1. orthorhombic Ca3GeO(121) with a fcc Cu(111) overlayer: r²SCAN+rVV10 with HSE06 band edges (remark: this method failed a lab check: a barrier's change between two metals on one substrate) n-SBH 0.98 eV, p-SBH -0.37 eV